| formula | space group | system | theory | remark | result | observed |
|---|---|---|---|---|---|---|
| Pt2Pd2GeSi | Cm | - | GGA-PBE | - | density of states within about 0.4 eV of the Fermi level 0.333 states/eV per atom | - |
| In6PAs3Sb2 | P3m1 | +2.4% biaxial strain in the (0001) plane, other dimensions held | r²SCAN | - | density of states within about 0.4 eV of the Fermi level 0.445 states/eV per atom; energy relative to the unstrained cell 12.42 meV/atom; mean in-plane stress, positive in tension 3.164 GPa | - |
| tetragonal NiPtAg₂Co₄ | P4/mmm, tetragonal | - | GGA-PBEsol | - | density of states within about 0.4 eV of the Fermi level 1.409 states/eV per atom; spin polarisation near the Fermi level -76.07 %; largest spin moment on one atom 1.768 μB | - |
| monoclinic Pb₆SiC₅ | Cm, monoclinic | - | DFT-LDA | - | density of states within about 0.4 eV of the Fermi level 0.325 states/eV per atom | - |
| LiCdGa2 | P2/m | - | GGA-PBEsol | - | density of states within about 0.4 eV of the Fermi level 0.328 states/eV per atom | - |
| D03 Mn₃Ga | - | no spin | MS2 | - | density of states within about 0.4 eV of the Fermi level 1.296 states/eV per atom | - |
| Ag3Co3Sn2 | R3m | no spin | GGA-PBE | - | density of states within about 0.4 eV of the Fermi level 1.017 states/eV per atom; energy relative to the ferromagnetic start 59.86 meV per Co atom | - |
| orthorhombic LaBi₂ | Cmce, orthorhombic | +2% biaxial strain in the (010) plane | GGA-PBEsol | doubtful | density of states within about 0.4 eV of the Fermi level 0.450 states/eV per atom | - |
| TiTaNbCo9 | Amm2 | +2% uniaxial strain along [100] | TPSS | doubtful | density of states within about 0.4 eV of the Fermi level 0.953 states/eV per atom; spin polarisation near the Fermi level -54.94 %; largest spin moment on one atom 0.945 μB | - |
| rhombohedral FePd | R3̄m, rhombohedral | spins alternating (0001) planes | r²SCAN | - | density of states within about 0.4 eV of the Fermi level 0.890 states/eV per atom; largest spin moment on one atom 3.129 μB | FePd (CuAuI type, P4/mmm): ordered moment 2.85 μB (for Fe) |
| BaFe2S3 | Cmcm | +1.5% shear strain between [100] and [001] | AM05 | - | density of states within about 0.4 eV of the Fermi level 0.627 states/eV per atom | - |
| trigonal ordered Mo₀.₅W₀.₅N | P3m1, trigonal | - | GGA-PBEsol | - | density of states within about 0.4 eV of the Fermi level 0.450 states/eV per atom | - |